First-principles data

At the TASK level, the N_Ge–H complex near the Ge(001)/GeO2 interface (located in Ge, interface 1 at a distance of 4.0 Å) (remark: one site in one model; shallow levels aren't counted) shows a ground-state charge state in the p-type limit (E_F at the Ge VBM) of 0.00 e and a stable charge state at the Ge CBM of -2 e.